Simulation summary

Mo<sub>3</sub>Si (trimolybdenum silicide) in Pm-3n, chlorine interstitial (Cl<sub>i</sub>), at 1 bar Cl<sub>2</sub>, assuming no compound formation; r²SCAN+rVV10 on rescaled r²SCAN geometries (remark: not checked against measurements); base-10 logarithm of the solid solubility of chlorine at 100 °C in atoms per matrix atom: -106.7; base-10 logarithm of the solid solubility of chlorine at 400 °C in atoms per matrix atom: -61.1; base-10 logarithm of the solid solubility of chlorine at 800 °C in atoms per matrix atom: -39.9
magnesium and zirconium co-doped AlN, hexagonal BN-like polymorph with planarity enforced, 8.33% and 8.33% of cation sites respectively, in-plane cell vectors of the wurtzite phase's (0001) plane scaled by -3% biaxial strain, one special quasi-random Al<sub>40</sub>Mg<sub>4</sub>Zr<sub>4</sub>N<sub>48</sub> cell; r²SCAN+rVV10; Bader charge of Al (average): 2.52 e; Bader charge of Mg (average): 1.69 e; Bader charge of Zr (average): 2.28 e; Bader charge of N (average): -2.43 e
monoclinic zirconium(IV) oxide, defect pair of zirconium-site magnesium and zirconium-site titanium (MgZr–TiZr), global-minimum configuration found for each charge state; HSE06 hybrid DFT (remark: the pair may not be bound; the supercell may bias an open shell's anisotropy; not checked against measurements); lowest eigenvalue of the elastic dipole tensor in charge state -3, with the Fermi level at the VBM (positive for lattice expansion): -7.5 eV; elastic dipole tensor, middle principal component, q = -3, E<sub>F</sub> at VBM, positive if the defect expands the lattice: -5.5 eV; highest elastic dipole principal value for the defect with charge -3, Fermi level at the top of the valence band (expansion positive): 7.1 eV
amorphous In-Zn-O with In:Zn = 5:1, H atom (neighbours In at 1.78 Å (which has 3 O), In at 2.29 Å (5 O); nearest O at 2.63 and 2.78 Å) at an O vacancy holding one H (charge +1; as H on metal; the missing O was bonded to 4 In; nearest metals In at 2.0 Å, In at 2.4 Å, In at 2.5 Å, In at 2.7 Å and Zn at 3.1 Å); HSE06 on r²SCAN geometries (remark: such values missed their lab check, which had only other elements; a learned potential made the glass); NQCC C_Q for ²H: 0.049 MHz; asymmetry η<sub>Q</sub> of the quadrupole coupling tensor: 0.25
a shorted capacitor of wurtzite Al0.67Sc0.33N (0001) between Mo(110) electrodes, 8 cation planes thick, ordered alloy with zigzag chains of the rarer cation, bcc Mo strained to fit the film, abrupt single-domain model, with 1 N removed and 1 O added for each outermost cation at its top interface, polarized away from the top interface; RPBE on r²SCAN+rVV10 geometries (remark: not checked against measurements; includes any change in the interface's reconstruction); change in total energy upon N replacement at the stoichiometric interface, relative to N<sub>2</sub> and O<sub>2</sub> at 0 K, uncorrected: -2.34 eV per N replaced
gas-phase oxygen atom transfer (OAT) reaction of RuCl₄ with N₂O forming RuOCl₄ and N₂; PBE0-D3(BJ)//ωB97X-D3(BJ) (remark: the same calculation in ωB97M-V missed its lab check on transition metals' reaction enthalpies; a ground state's spin is unsure); ΔH<sub>rxn</sub> at 298 K: -100.7 kJ/mol
Si–Si bond-breaking reaction between water and Si(OH)<sub>3</sub>-Si(SiH<sub>3</sub>)<sub>2</sub>GeH<sub>3</sub> (a cluster representing SiGe) under aqueous conditions, 3 additional explicit water molecules, pure water, associative mechanism; LC-ωPBE-D3(BJ)/SMD//B3LYP-D4 (remark: this method missed its lab check); overall free-energy barrier ΔG‡ (25 °C, largest climb from the reactants or any earlier minimum): 86.9 kJ/mol; per-bond log10 TST rate (rate in s⁻¹) in water alone at T = 25 °C: -2.4
AlN in F-43m, in tension along [110], other stresses relaxed; r2SCAN meta-GGA; ε<sub>trans</sub> along [001] at ε<sub>axial</sub> = +15%: -12.1 %; ε<sub>trans</sub> along [001] at ε<sub>axial</sub> = +17.5%: -15.0 %; ε<sub>trans</sub> along [001] at ε<sub>axial</sub> = +18.6%: -16.3 %; ε<sub>trans</sub> along [001] at ε<sub>axial</sub> = +20%: -18.3 %
the reaction SiHI2* → SiI2* + H* on Mo/Si-terminated tetragonal MoSi2(110); optB88-vdW//rev-vdW-DF2 (remark: the same calculation in rev-vdW-DF2 missed its lab check); intrinsic activation energy of the surface step, from the adsorbed reactant: 0.92 eV
reaction SiH<sub>2</sub>Cl<sub>2</sub>* → SiH<sub>2</sub>Cl* + Cl* on Si-terminated NbSi<sub>2</sub>(10-12) precovered with 9.1 Cl per nm², A = 1.53 nm²; RPBE//rev-vdW-DF2 (remark: the layer has a lower arrangement that the search missed; the surface itself rearranges; counts from the reactant's rearranged layer; the top may be too high, as its layer is in a higher form than the reactant's; the search may have missed a lower arrangement of the layer; may include a further rebuilding of the surface; any barrier to entering the layer is left out; only an estimate, as no saddle converged); E<sub>TS</sub> − E(gas-phase reactant): 3.15 eV
reaction Si(CH<sub>3</sub>)(NH<sub>2</sub>)<sub>2</sub>-NHSiH<sub>3</sub> + HF + HCl (aq, Si-N cleavage, SiCN cluster model), 3 additional explicit water molecules, 1 M preassociated etchant, associative pathway; PBE0-D3(BJ)/SMD//B3LYP-D4 (remark: this method missed its lab check; in ωB97M-V/SMD it lies below a neighboring minimum, so is no barrier from that side); relative Gibbs energy of TS2 (2 H transfers, 25 °C, separated reactants = 0): -56.0 kJ/mol; TS3 free energy referenced to the free reactants (H transfer, 25 °C): -55.0 kJ/mol
rutile magnesium difluoride, magnesium-site manganese (MnMg), chemical potentials referenced to the elemental phases; rev-vdW-DF2 with HSE06 band edges (remark: not checked against measurements); formation energy for E<sub>F</sub> in the middle of the band gap: 3.85 eV; ground-state defect charge for E<sub>F</sub> − E<sub>V</sub> = E<sub>g</sub>/2: 0.00 e
a-In–Ga–Zn–O with cation ratio In:Ga:Zn = 4:2:3, O atom (bonded to 2 In and 2 Ga; 3.37 Å from the defect) at an O vacancy with one H 2.2 Å away (charge -1; as H on metal; the missing O was bonded to 2 In and 2 Ga; the metals nearest to the vacant site are In at 1.5 Å, Zn at 1.7 Å, In at 2.3 Å, Ga at 2.8 Å and Ga at 3.7 Å); r2SCAN meta-GGA (remark: not checked against measurements; a learned potential made the glass; metals trap two of the electrons, and in HSE06 such forms are almost never as stable as charge +1; without the cell's charged background, about 0.2 eV higher per unit of positive charge; with the core hole its sign may differ); O 1s binding energy shift without final-state effects, relative to the O average in the defect-free film: 0.55 eV; initial-state O 1s core-level shift (CLS) from the same atom's binding energy in the pristine structure: -0.01 eV
interstitial O in amorphous In-Ga-Zn oxide (In:Ga:Zn = 3:2:1), at a site where it rests at charge 0 as a peroxide ion, with O bonded to Ga at 1.89 Å, Ga at 2.06 Å, and O bonded to Ga at 2.08 Å, In at 2.15 Å, In at 2.34 Å; r2SCAN meta-GGA (remark: a learned potential made the glass; not checked against measurements, and a related check on crystals missed; one site in one model); (0/-2) thermodynamic transition level above the valence band edge: 0.68 eV
gas-phase dissociative ionization e⁻ + CrCp(CO)(NO) → CrCp(CO)⁺ + NO + 2 e⁻; ωB97M-V//ωB97X-D3(BJ) (remark: not checked against measurements; spin-contaminated); thermodynamic threshold (T = 0 K): 8.45 eV
interstitial H in amorphous In-Mg-O with an In/Mg atomic ratio of 5/1, 145-atom model no. 2; HISS (remark: a learned potential made the glass; not checked against measurements); charge transition level ε(+1/-1) below the CBM using the lowest-energy site of each charge state (-1 state restricted to the hydride): -0.88 eV; thermodynamic (+1/-1) level measured downwards from the conduction band minimum, with the site optimized separately for each charge state: -0.38 eV
Fe adatom on a freestanding 2H-MoTe<sub>2</sub> monolayer; HSE06 hybrid DFT (remark: the same atoms are lower as another defect; such sites, shapes and spins missed their lab check); Bader charge on Fe (q = 0): 0.41 e; Fe–Te bond length to the nearest neighbor (q = -1): 2.59 Å; height of the Fe atom above the outermost atomic plane (q = -1): 1.47 Å; Bader charge on Fe (q = -1): 0.41 e
isolated Ta⁰–Pb⁰ atom pair, spin treatment: unrestricted, state: lowest found; scalar-relativistic ωB97M-V (remark: unlike r2SCAN's); number of spin-up minus spin-down electrons with the atoms 1.6 Å apart: 1
NH<sub>3</sub>* + Br* → NH<sub>2</sub>* + HBr* step on the (110) surface of W; RPBE//rev-vdW-DF2 (remark: not checked against measurements); reaction energy with each species adsorbed separately: 1.62 eV
C_N centre near the interface of Al<sub>2</sub>O<sub>3</sub>-capped GaN(0001), 6.1 Å into the GaN from its (000-1) nitrogen-face interface with Al<sub>2</sub>O<sub>3</sub> (interface 2); HISS (remark: one site in one model; the same calculation in HSE06 missed its lab check); trap energy E<sub>T</sub> − E<sub>V</sub> for the +1/0 transition, with respect to the GaN valence band: 0.39 eV; trap energy E<sub>T</sub> − E<sub>V</sub> for the 0/-1 transition, with respect to the GaN valence band: 1.11 eV
a-In–Ga–Zn–O with cation ratio In:Ga:Zn = 2:1:3, In atom (with a share of the trapped electrons; neighbours O at 2.13, 2.36, 2.37 and 2.41 Å; nearest metal Zn at 3.17 Å; 2.02 Å from the defect) at an O vacancy (charge 0; the missing O was bonded to 2 In and 1 Zn; nearest metals In at 2.0 Å, Zn at 2.3 Å, In at 2.6 Å, Zn at 2.6 Å and In at 3.0 Å); LAK ΔSCF on r²SCAN geometries (remark: not checked against measurements; a learned potential made the glass; it may ionize in a larger cell); XPS chemical shift ΔE<sub>b</sub> of the In 3d level relative to its mean in the defect-free film: -0.68 eV
surface-hydroxylated m-HfO<sub>2</sub>(-111) (2.3 OH_t and 2.3 OH_br per nm²), surface Hf atom (bonded to 6 O, and to O of the adsorbate; 1.8 Å below the adsorbate-free surface's top heavy atom) beside the adsorbed product of the step O-SiH2(NEt2)* + H2O → O-SiH2(OH)* + HNEt2 (earlier: SiH2(NEt2)2 binds at O-H and loses NEt2 as HNEt2), at a coverage of 0.76/nm²; PBEsol ΔSCF on r²SCAN+rVV10 geometries (remark: its lab check passed, but had no case like this; the product may have lower forms; less sure for a transition metal in a compound); ΔBE(Hf 4f7/2) vs. the substrate peak: 0.14 eV
layered hexagonal (held flat) GaN with Mg on 16.7% of the cation sites and Ge on 16.7% of the cation sites, stress-free, one quasi-random Ga32Mg8Ge8N48 cell; DFT-LDA (remark: not checked against measurements); energy relative to the wurtzite phase: 394.6 meV per formula unit
amorphous In-Zn-O with In:Zn = 1:2, O atom (bonded to 1 In and 3 Zn; to 2 In and 2 Zn without the defect; 2.58 Å from the defect) at an O vacancy (charge +2; the missing O was bonded to 2 In and 2 Zn; nearest metals Zn at 2.3 Å, Zn at 2.3 Å, In at 2.7 Å, In at 3.0 Å and Zn at 3.0 Å); r2SCAN meta-GGA (remark: such values missed their lab check; a learned potential made the glass); nuclear quadrupole coupling constant C_Q of ¹⁷O: 1.85 MHz; asymmetry η<sub>Q</sub> of the quadrupole coupling tensor: 0.76
MgO (magnesium monoxide), defect pair of magnesium-site boron and a magnesium-site vacancy (BMg–VMg), charge 0, spin 1/2, about Cs symmetry, nucleus: Mg with 6 O at 2.03 to 2.14 Å, 2.14 Å from the atom with the most spin, mean of 2 alike, the higher in isotropic coupling's size of 2 such; HSE06 hybrid DFT (remark: HSE06, which gave the structure, may spread the hole too far; the isotropic part lacks core polarization); ²⁵Mg isotropic hyperfine coupling constant: 2.26 MHz; ²⁵Mg axial hyperfine parameter b (A∥ = a + 2b): -0.23 MHz
BaTiO<sub>3</sub> (barium metatitanate) in P4mm, tetragonal perovskite structure, tensile loading in the [101] direction, all other stress components relaxed; r2SCAN meta-GGA (remark: not checked against measurements; in r2SCAN the structure is unstable, or nearly so, even before it's strained; the functionals may not fail in the same way; earlier instabilities weren't tested; the crystal gives way abruptly); ε<sub>eng</sub> at peak tensile stress: 12.5 %
substitutional Sc at the Si site 1.4 Å below the Si-terminated (011) surface of MnP-type RhSi, b < a < c setting; rev-vdW-DF2 (remark: this method missed its lab check on pure metals); substitutional energy of Sc at the Si site (μ_Sc and μ_Si from the pure solids): 0.86 eV; segregation energy relative to the equivalent site 4.2 Å below the surface (negative if this site is favored): -0.08 eV
oxidation of the In–Sb bond in the InSb cluster model InCl<sub>2</sub>(H<sub>2</sub>O)-SbH<sub>2</sub> by Br<sub>2</sub> in aqueous solution, 3 additional explicit water molecules, 1 M etchant, stepwise oxidation; ωB97M-V/SMD//B3LYP-D4 (remark: this method missed its lab check; the change with temperature is unreliable; rough, as its top isn't a saddle; the metal has fewer neighbors than in many solids, so may react far more easily than its film; the metal may hold too few waters; ωB97M-V's barriers on metals are below measured ones); overall free-energy barrier ΔG‡ (80 °C, largest climb from the reactants or any earlier minimum): 30.0 kJ/mol; common logarithm of the transition-state theory (TST) rate per bond per second in 1 molar etchant at 80 °C: 8.4
AlAs (aluminium arsenide), hydrogen interstitial (H<sub>i</sub>), total magnetic moment 0 μB for q = +1 and 1 μB for q = 0; r2SCAN meta-GGA (remark: a lower electronic state was found; one charge is never the lowest (negative U); one vibration describes it poorly; such barriers missed their lab check, and real ones can be far lower); classical barrier to hole trapping by the defect in charge state 0, from configuration-coordinate curves: 0.03 eV
amorphous InGaZnO4 with 6.9 OH per nm², loss peak (mostly the O-H stretch of hydrogen-bonded OH bonded to Hf and In) in the infrared difference spectrum (after less before, reacting groups only, field normal to the surface, 20 cm-1 line width) of the step O-H* + O-HfCl3* → (O)2HfCl2* + HCl (earlier: HfCl4 binds at O-H and loses Cl as HCl), 1.2 nm² cell; r²SCAN+rVV10 (remark: not checked against measurements; one small patch, and a learned potential made the glass; the product may have lower forms); IR intensity loss per cell (equivalent single line of the same peak height): 260 km/mol
hydroxylated wurtzite ZnO(0001) surface with 5.6 OH per nm² in bridge sites, surface Zn atom (bonded to 4 O, and to O of the adsorbate; 1.1 Å below the adsorbate-free surface's top heavy atom) beside the adsorbed product of the step OH* + H2O2 → OOH* + H2O, at a coverage of 0.92/nm²; r²SCAN ΔSCF on r²SCAN+rVV10 geometries (remark: the slab has an unscreened polarization field; the slab's own field lowers the top's lines by roughly 0.2 eV against the substrate's; the product may have lower forms); ΔBE(Zn 2p3/2) vs. the substrate peak: 0.28 eV; Zn 2p3/2 BE shift from the substrate line (initial-state part only): -0.07 eV
SiBr<sub>2</sub>Cl* dissociation into SiBr<sub>2</sub>* + Cl* on ScSi(010) (Sc/Si termination, c < a < b setting); optB88-vdW//rev-vdW-DF2 (remark: the same calculation in rev-vdW-DF2 missed its lab check; the barrier may be too low, as DFT didn't follow the whole path); intrinsic activation energy of the surface step, from the adsorbed reactant: 0.10 eV